Computed values

formula  case  method  remark  Zn 1s XPS binding energy shift (initial-state approximation) referenced to the mean of all Zn sites in the defect-free film [eV]  initial-state contribution to the Zn 1s binding energy shift, referenced to the same atom with no defect present [eV]
InGaZnO4 in a low-density amorphous state at 5.24 g/cm³  Zn atom (bonded to 4 O; 3.69 Å from the defect) at an O vacancy (charge +2; the missing O was bonded to 1 In, 2 Ga and 1 Zn; nearest metals Ga at 1.9 Å, Ga at 2.0 Å, Zn at 2.1 Å, In at 2.5 Å and Zn at 3.7 Å)  r²SCAN  not checked against measurements; a learned potential made the glass; includes a lasting rearrangement of the glass; without the cell's charged background, about 0.2 eV higher per unit of positive charge; with the core hole its sign may differ  0.19  0.57